Calculated properties

Q: What does DFT (r2SCAN) give for wurtzite ZnO with 33.3% Mg on the cation sublattice ((0001) film, in-plane biaxial strain -3%, a single quasi-random Zn₃₂Mg₁₆O₄₈ configuration) (remark: the same calculation in r2SCAN+rVV10 missed its lab check)?
A: The high-frequency dielectric constant perpendicular to the c axis is 3.60 and the high-frequency dielectric constant parallel to the c axis is 3.75.